Simulation summary

Crystal; System; Method; Remark; Mean Bader charge per cation in cation plane 1 [e]; Mean Bader charge per cation in cation plane 2 [e]; Mean Bader charge per cation in cation plane 3 [e]; Mean Bader charge per cation in cation plane 4 [e]; Mean Bader charge per cation in cation plane 5 [e]; Mean Bader charge per cation in cation plane 6 [e]
Ru/o-Hf0.5Zr0.5O2/Ru stack in short circuit ((111)-oriented Pca2_1 film, (0001)-oriented metal); 6 cation planes thick, ordered alloy, hcp Ru strained to fit the film, abrupt single-domain model, polarization counted from cubic fluorite, polarized from bottom to top, with one added H atom in the top electrode, one per 45 Å², neutral cell, planes counted from the interface that the polarization points away from; r2SCAN+rVV10; not checked against measurements; 2.57; 2.67; 2.67; 2.67; 2.67; 2.52
short-circuited metal-insulator-metal stack (metal: Al(111), insulator: wurtzite Al0.67Sc0.33N(0001)); 8 cation planes thick, ordered alloy with zigzag chains of the rarer cation, fcc Al strained to fit the film, abrupt single-domain model, with 1/3 H added for each outermost cation at its top interface, polarized away from the top interface, planes counted from the interface that the polarization points away from; r2SCAN+rVV10; "not checked against measurements; an electrode reconstructed"; 2.22; 2.23; 2.23; 2.23; 2.23; 2.23
ferroelectric Pca2_1 Hf0.5Zr0.5O2(001) film sandwiched between Ti-terminated TiN(111) electrodes under short-circuit conditions; 6 cation planes thick, ordered alloy, rock-salt TiN strained to fit the film, abrupt single-domain model, polarization counted from cubic fluorite, planes counted from the interface that the polarization points away from; r2SCAN+rVV10; "not checked against measurements; the film became distorted at an interface"; 2.18; 2.67; 2.67; 2.64; 2.54; 1.97
Mo/o-Hf0.5Zr0.5O2/Mo stack in short circuit ((001)-oriented Pca2_1 film, (110)-oriented metal); 8 cation planes thick, ordered alloy, bcc Mo strained to fit the film, abrupt single-domain model, polarization counted from cubic fluorite, planes counted from the interface that the polarization points away from; r2SCAN+rVV10; not checked against measurements; 2.45; 2.67; 2.67; 2.67; 2.67; 2.67